La on Hf's site in monoclinic HfO2 in P21/c (net spin 3 μB at charge +2 and 2 μB at charge +1) was studied in DD-r2SCAN + one-dimensional multiphonon theory with HSE06 coupling (remark: the same atoms are lower as another defect; the host also self-traps holes; from an extrapolated curve; such values missed their lab check badly, and real capture can be far faster), where its direct multiphonon capture cross-section at 300 K (hole capture at charge +1) equals 5.1e-17 cm².